Q: What does LDA (VWN) give for Pb3Se2Te in P-3m1 (+0.75% biaxial strain in the (0001) plane)?
A: The theoretical minimum direct energy gap is 0.336 eV.

Q: What does GGA-PBEsol give for SnCdZnO3 in Imm2?
A: The formation energy is -1.1 eV per atom.

Task: estimate the r²SCAN result for Hf3GeO8 in Pmm2 (remark: doubtful).
Answer: reciprocal of the direction-averaged inverse hole effective mass 1.838 m₀

Task: estimate the HSE06@PBE result for antimony tribromide (SbBr3) in C2/m (-1.6% uniaxial strain along [100]).
Answer: theoretical minimum direct energy gap 2.850 eV

Task: estimate the MACE-MPA-0 (machine-learned potential) result for CuZr in Cm (+1.2% biaxial strain in the (100) plane).
Answer: E_strain 1.221 meV atom⁻¹ and mean in-plane stress σ∥ (positive = tensile) 0.948 GPa

Task: estimate the GGA-PBEsol result for epsilon-iron monosilicide in P213 (-1.5% uniaxial strain along [111]).
Answer: unit-cell parameter a 4.394 Å, density 6.572 g/cm³, mean nearest-neighbour distance 2.256 Å, shortest Fe–neighbor distance in the first coordination shell 2.236 Å, longest center-to-vertex distance in the Fe coordination polyhedron 2.715 Å and average strain perpendicular to the loading direction 0.345 %
As measured, unstrained FeSi (P213) has a = 4.495 Å and a density of 6.1 g/cm³ (300 K).

Q: What does r²SCAN give for RuTa2NbO8 in Cmmm (remark: doubtful: it includes the strain energy of another functional's geometry)?
A: The formation energy is -2.6 eV per atom.

Q: What does EAM (force field) give for TiTa in Cmmm (-1% biaxial strain in the (010) plane)?
A: The E_strain is 2.799 meV atom⁻¹ and the mean in-plane stress σ∥ (positive = tensile) is -2.562 GPa.